Computed values

Formula	Method	Remark	Inter-site standard deviation of the occupied Kohn-Sham eigenvalue of H, charge -1 [eV]
interstitial hydrogen in amorphous indium lanthanum oxide (In:La = 5:1)	HSE06 (relaxed in HSE06)	a learned potential made the glass; probably too shallow; leaves out levels buried in the valence band	0.29